r2SCAN gives the (100) surface of Y<sub>2</sub>Sc<sub>3</sub>Rh<sub>2</sub> [C2/m, #12] (Sc termination above YRh) a work function of 3.15 eV.
r2SCAN predicts that the (010) surface of hafnium titanate [P2/c, #13] (2 O termination above Ti) has an outward shift δz of outer O atoms with respect to mid-slab of -0.06 Å.
r2SCAN predicts that the (110) surface of Ni8N [Fm-3m] (ending in 4 Ni over Ni4N) has a work function of 4.47 eV.
HSE06 predicts that a lead atom occupying a thallium lattice site (PbTl) in TlNdS<sub>2</sub> [R-3m, #166] (remark: further charges may be stable; 4f levels left out) has a transition level (+/-) above E<sub>v</sub> of 1.77 eV and a transition level (+/-) below E<sub>c</sub> of 0.39 eV.
r2SCAN gives the (111) surface of GdPtSb [F-43m] (ending in Sb over Pt, from the bulk band edges) a conduction band minimum below the vacuum level of 4.58 eV.
r²SCAN+rVV10 with HSE06 band edges predicts that the selenium vacancy (VSe) in indium(III) selenide [Imm2, #44] (2a site, fractional coordinates 0, 0, 0.28, growth limit where the defect forms most readily) has an E<sub>f</sub>(q = 0, E<sub>F</sub> = E<sub>VBM</sub>) of 0.73 eV, an E<sub>f</sub>(q = -1, E<sub>F</sub> = E<sub>VBM</sub>) of 2.06 eV and an E<sub>f</sub>(q = -2, E<sub>F</sub> = E<sub>VBM</sub>) of 3.40 eV.
r2SCAN predicts that the (100) surface of Mg<sub>2</sub>ZnIn [P4/mmm, #123] (half a plane of ZnIn termination above 2 Mg) has a surface energy γ of 0.78 J/m^2.
HSE06 gives a native yttrium interstitial (Y<sub>i</sub>) in orthorhombic yttrium fluoride [Pnma, #62] a PL FWHM (300 K, hole capture, initial charge +2) of 0.81 eV.
r²SCAN with HSE06 band edges gives a sulfur atom occupying an arsenic lattice site (SAs) in CaGa<sub>2</sub>As<sub>2</sub> [R-3m, #166] a donor level (+/0) above E<sub>v</sub> of 0.39 eV, a donor level (+/0) below E<sub>c</sub> of 0.01 eV, an acceptor level (0/-) above E<sub>v</sub> of 0.39 eV and an acceptor level (0/-) below E<sub>c</sub> of 0.01 eV.
r²SCAN with HSE06 band edges predicts that interstitial F in Ca5(BO3)3F [Cm] (remark: further charges may be stable) has an acceptor level (0/-) above E<sub>v</sub> of 1.61 eV and an acceptor level (0/-) below E<sub>c</sub> of 4.44 eV.
r²SCAN with HSE06 band edges predicts that a nitrogen atom occupying an oxygen lattice site (NO) in triclinic bismuth niobate (Wyckoff position 2i (0.42, 0.45, 0.23)) has an emission FWHM at 300 K for electron capture in charge state 0 of 0.58 eV.
r²SCAN with HSE06 band edges predicts that a copper antisite on the silicon site (CuSi) in Cu<sub>2</sub>SiSe<sub>3</sub> [Cc, #9] (remark: further charges may be stable) has an unpaired-spin count for q = 0 of 1, an unpaired-spin count for q = -1 of 2 and an unpaired-spin count for q = -2 of 1.
r²SCAN with HSE06 band edges gives F on O's site in CaZrV2O8 [I-4m2] (site 8i at 0.32 0 0.06) (remark: further charges may be stable) a PL FWHM (300 K, hole capture, initial charge 0) of 0.67 eV.
r2SCAN predicts that the (100) surface of AuCu3-type NpPd<sub>3</sub> (2 Pd termination above NpPd) has a work function of 4.64 eV.
r2SCAN gives the (001) surface of La<sub>4</sub>ZnIn<sub>3</sub> [P4/mmm, #123] (La termination above Zn) a work function of 2.91 eV.
r2SCAN predicts that the (110) surface of MnFe<sub>4</sub>SiB<sub>2</sub> [I4/mcm, #140] (2 Fe termination above Mn<sub>2</sub>Si<sub>2</sub>) has a work function of 4.46 eV.